Calculated properties

When the Nb_{Hf}-Ba_{Hf} associate in monoclinic hafnium oxide in P2₁/c, No. 14 (lowest-energy structure taken separately for each charge) is calculated with HSE (remark: the pair may not be bound; the supercell may bias an open shell's anisotropy; not checked against measurements), the lowest principal value of the elastic dipole (positive if it expands the crystal) (charge -3, Fermi level at the valence band top) is 18.6 eV, the middle principal value of the elastic dipole (positive if it expands the crystal) (charge -3, Fermi level at the valence band top) is 28.2 eV and the highest principal value of the elastic dipole (positive if it expands the crystal) (charge -3, Fermi level at the valence band top) is 41.2 eV. When Ca on Al's site next to Zr on Al's site in alpha-Al2O3 in R-3c (in its lowest form at each charge) is calculated with r²SCAN (remark: the supercell may bias an open shell's anisotropy; not checked against measurements), the lowest principal value of the elastic dipole (positive if it expands the crystal) (charge +1, Fermi level at the valence band top) is 35.8 eV, the middle principal value of the elastic dipole (positive if it expands the crystal) (charge +1, Fermi level at the valence band top) is 36.2 eV and the highest principal value of the elastic dipole (positive if it expands the crystal) (charge +1, Fermi level at the valence band top) is 40.2 eV. We ran DD-r2SCAN on the P_{Si}-Al_{Si} associate in 4H-silicon carbide (lowest-energy structure taken separately for each charge) (remark: not checked against measurements) and found that its lowest principal value of the elastic dipole (positive if it expands the crystal) (charge 0) is 0.5 eV, its middle principal value of the elastic dipole (positive if it expands the crystal) (charge 0) is 1.1 eV and its highest principal value of the elastic dipole (positive if it expands the crystal) (charge 0) is 2.2 eV.